TiTa(110) surface (Pm-3m, No. 221), 11.6 Å film by DFT-PBE -> surface energy per unit area 1.94 J/m²
NiFe5(010) surface (Cmmm, No. 65), 12.1 Å film by DFT-PBE -> surface energy per unit area 2.45 J/m²
GaIn2PAs2(010) surface (Imm2, No. 44), 4.2 Å film by MACE-MPA-0 (machine-learned potential) -> surface energy per unit area 0.44 J/m²
Ti2CN (P4/mmm), (110) surface, 10.6 Å film by MACE-MPA-0 (machine-learned potential) -> surface energy per unit area 1.95 J/m²